According to vdW-DF3-opt1, orthorhombic Ta3V2Mo3 intermetallic (space group Immm, orthorhombic) has a DOS within ~0.2 eV of E_F of 0.851 states/eV per atom.
At the DFT (LDA) level, a sheet of HfTiSnS6 (space group Cm) (1 layer) shows a valence band maximum below the vacuum level of 6.6 eV.
According to HSE12s, tetragonal FeRhNi2 intermetallic (space group I4/mmm, tetragonal) has a total magnetic moment per atom of 1.5 μB/atom.
According to rVV10, an isolated sheet of trigonal chromium selenide bromide (space group P3m1, trigonal) (thickness of 2 layers) (remark: doubtful) has a conduction band minimum below the vacuum level of 4.2 eV.
According to PET-OMat-S (machine-learned potential), Mg incorporated on the Co sublattice in marcasite-type cobalt diselenide (1/8 substitution) has an energy of substitution of -0.6 eV.
According to r²SCAN+D3(BJ), a neutral Se vacancy (site 7 of 7) in trigonal In8Se7S (space group P3m1, trigonal) (48-atom cell, chemical potentials of the pure elements) has a defect formation energy of 2.7 eV.
At the hybrid DFT (HSE06) level, the (100) face of tetragonal AgSnBi intermetallic (space group I4mm, tetragonal) (6.7-Å-thick slab) (remark: doubtful: it includes the strain energy of another functional's geometry) shows a surface energy of 0.4 J/m2.
According to DFT (LDA), Pb incorporated on the vanadium sublattice in scheelite-type scandium vanadate (space group I41/a, tetragonal) (dopant: Pb, 25%) (remark: doubtful) has a net spin magnetisation per cell of 0.000 μ_B and a maximum site-projected spin moment of 0.000 μ_B.
According to DFT (r2SCAN), rhombohedral Fe3Co3Ni2 intermetallic (space group R-3m, rhombohedral) has a formation energy per atom of 0.0 eV/atom.
At the SevenNet-l3i5 (machine-learned potential) level, monoclinic barium gallium tantalum oxide BaGaTaO5 (space group C2/c, monoclinic) (remark: without LO-TO splitting) shows a highest-frequency Γ mode without LO–TO splitting of 853 cm⁻¹.
According to DFT (PBEsol), hexagonal Ti4In3 intermetallic (space group P63/m, hexagonal) has a formation energy per atom of -0.1 eV/atom.
According to r²SCAN-L, N incorporated on the C sublattice in orthorhombic titanium vanadium carbide TiV2C2 (space group Immm, orthorhombic) (dopant: N, 12.5%) has a DOS within ~0.4 eV of E_F of 0.449 states/eV per atom.